Calculations on the fcc Cu Σ3(111)[11̄0] symmetric tilt GB (coherent twin) with Ti solute (substitutional at Cu site, 6.02 solute atoms/nm²) with r2SCAN (remark: the solute's site lies off the boundary plane) yield a closest Ti-Cu approach of 2.53 Å, a net Bader charge of the Ti solute atom of 1.37 e and an expansion normal to the boundary relative to the clean boundary of 0.14 Å.
Calculations on the aqueous equilibrium [Pb(H2O)6]²⁺ + NH3 ⇌ [Pb(NH3)(H2O)5]²⁺ + H2O with r²SCAN-D4/SMD//B3LYP-D4 with 12 explicit outer waters (remark: the same calculation in ωB97M-V/SMD missed its lab check; the method's mean absolute error on like measurements is 1.9 log units) yield a log K for binding at 25 °C of 3.5.
With r2SCAN, we obtain for an oxygen vacancy defect neighboring an aluminum atom occupying a germanium lattice site in rutile germanium(IV) oxide (charge -1, atom: Al with 5 O at 1.78 to 1.86 Å, part of the defect) (remark: the vacancy's electrons may be shared out unevenly) a ground-state Bader charge of Al of 2.51 e.
Calculations on the reaction HCl* → Cl* + H* on Ni/Si-terminated NiSi(010) (axes b < a < c) with r²SCAN+rVV10//rev-vdW-DF2 (remark: not checked against measurements) yield a ΔEr (each adsorbed species calculated separately) of -1.82 eV.
With r²SCAN+rVV10, we obtain for hexagonal wurtzite Al₀.₆₇Sc₀.₃₃N with a cation-site Mg fraction of 4.17% and an anion-site O fraction of 4.17% (zero stress, one Al₃₀Sc₁₆Mg₂N₄₆O₂ SQS supercell, coherent switching path through the planar layered-hexagonal structure) a transition-state volume per cation of 22.13 Å3, a c/a ratio at the transition state of 1.292 and a computed E_gap (at the transition state) of 2.17 eV.
Calculations on the gas-phase dissociation CuCl(NMe3)⁺ → CuCl⁺ + NMe3 with ωB97M-V//ωB97X-D3(BJ) (remark: not checked against measurements; the double hybrid and the other functionals disagree) yield an energy of dissociation at 0 K of 3.34 eV.
With ωB97M-V//PBE0-D3(BJ), we obtain for the gas-phase reaction Nb(OEt)5 + H2 → NbH(OEt)4 + EtOH (remark: not checked against measurements; the saddle lies below the separated products) an enthalpy of activation at 298 K (one step, relative to separated reactants) of 110.1 kJ mol⁻¹, a ΔG‡ (298 K, 1 bar), one step, relative to separated reactants of 148 kJ mol⁻¹, a ΔG‡ (500 K, 1 bar), one step, relative to separated reactants of 175 kJ mol⁻¹ and a ΔG‡ (700 K, 1 bar), one step, relative to separated reactants of 203 kJ mol⁻¹.
Calculations on a free-standing (100) film of 6 cation layers cut from monoclinic (P21/c) HfO2 (with 2 H2O taken up on each face per 27 Å² cell) with r²SCAN+rVV10 (remark: not checked against measurements; sensitive to the arrangement of H) yield a magnitude of the vacuum potential step across the slab of 0.00 eV and a shift in bulk-based ionization potential from the bare-slab value (averaged over both surfaces) of -0.78 eV.
With HSE06, we obtain for a calcium interstitial defect in diamond cubic elemental silicon (Fd3̄m) (spin-polarized, total moment 0 μB at charge state +2 and 1 μB at charge state +1) (remark: from an extrapolated curve; such barriers missed their lab check, and real ones can be far lower) a classical thermal barrier for electron capture from the 1D configuration-coordinate model, starting charge state +2 of 0.82 eV.
With HSE06 (partly with r²SCAN force constants) + T-matrix and Boltzmann transport, we obtain for a tellurium atom occupying a carbon lattice site in 3C-carborundum (net charge +1, 1 unpaired e⁻, 1E20 defects/cc, free-carrier scattering omitted) (remark: the same calculation in r2SCAN missed its lab check on dopants that give free carriers; the defect's scattering is probably a little low; leaves out scattering by the defect's spin or reorientation; may not be converged in the phonon mesh) a drop in κ_lat at T = 300 K of 66 % and an additional thermal resistivity at 300 K of 3.7 m K/kW.
Calculations on SrTiO₃ in the perovskite structure with 1 La and 1 Al substituting for Sr and Ti, respectively, per 4 f.u. (lowest arrangement found, (110) film at -2% biaxial strain, space group Pm, pseudocubic axes a ≤ b) with PBEsol (remark: not checked against measurements; for one orientation of the dopants; its symmetry isn't settled; omits the quantum motion that keeps real SrTiO3 non-polar; includes local shifts around the defects) yield an average a-axis polar displacement of titanium atoms of 0.007 Å, a mean Ti polar displacement along the b axis of 0.007 Å and a c component of the average Ti polar displacement of 0.010 Å.
Calculations on the reaction Ta(CH3)3Cl2(g) + 3/2 Si2H6(g) → TaSi2(s) + SiCl2(g) + 3 H2(g) + 3 CH4(g) with CCSD(T) with measured sublimation enthalpies and rev-vdW-DF2's formation energy of the solid yield a heat of reaction at 298 K (ΔH) of -3.23 eV.